Q: What does HISS give for an As atom occupying an O lattice site in MgSeO4 (I-4) (1 in 16)?
A: The computed largest spacing between adjacent energy levels near the Fermi level is 2.600 eV, the computed energy separation between the highest filled and lowest empty states is 2.600 eV, the M_tot per cell is 1 μ_B and the maximum local spin moment is 0.467 μ_B.